Calculated properties

[PW91] Cl3 I2 Na5 (space group C2/m): V/N = 28.1 Å3/atom
[LDA] S1 Se1 Sn1 (space group P3m1), 2D sheet, number of layers: 2: electron effective mass m* = 0.32 m_0
[PBEsol] Co1 Sc1 Sn1 (space group Fmmm): electronic DOS in a window of about ±0.2 eV centered on the Fermi energy = 1.008 states/eV per atom, arithmetic mean of the Voigt and Reuss shear moduli = 22.75 GPa, VRH-averaged elastic modulus E = 63.89 GPa
[r2SCAN] AgCuS (space group Cmcm), (010) surface, 10.1 Å film: E_vac − E_CBM = 4.36 eV
[PBEsol] C5 Mo1 Si4 (space group P3m1), antimony on the silicon site (Sb_Si) (site 4 of 4), on 1 of 16 sublattice sites: electronic DOS in a window of about ±0.4 eV centered on the Fermi energy = 0.232 states/eV per atom
[r2SCAN] Co1 Mn1 Ni6 (space group P4/mmm), neutral missing cobalt atom (V_Co), 32-atom supercell: electronic DOS in a window of about ±0.4 eV centered on the Fermi energy = 0.771 states/eV per atom, spin polarisation in the vicinity of the Fermi level = -58.88 %, cell spin magnetic moment = 37.14 Bohr magnetons, max. atomic spin moment ms = 3.627 Bohr magnetons
[TPSS] 2H-MoS2, neutral missing molybdenum atom (V_Mo), 24-atom supercell: max. atomic spin moment ms = 0.201 Bohr magnetons
[PBEsol] In2 Na10 S5 Se3 (space group P1): ΔHf = -1.00 eV atom⁻¹
[HSE06] Br3 Cs1 V1 (space group P63/mmc), neutral missing vanadium atom (Va_V), 30-atom supercell (remark: not the ground state): calculated largest spacing between adjacent energy levels near the Fermi level = 1.307 eV, calculated E_gap (HOMO-LUMO) = 0.980 eV, cell spin magnetic moment = 13 Bohr magnetons, max. atomic spin moment ms = 2.639 Bohr magnetons
[r2SCAN] In1 N3 Sc2 (space group Immm), (010) surface plane, 4.6-Å-thick slab: valence band maximum below the vacuum level = 4.20 eV
[PBEsol] Ru2HgSi (space group P4/mmm), neutral Ru vacancy, 32-atom cell: mean outward NN displacement Δr around the defect = -0.026 Å, largest host-atom relaxation distance = 0.116 Å
[PET-OMat-S (machine-learned potential)] Co1 Fe1 Ni1 Pt1 (space group P4mm): lowest optical phonon frequency at Γ (imaginary shown as negative) = 105.3 cm⁻¹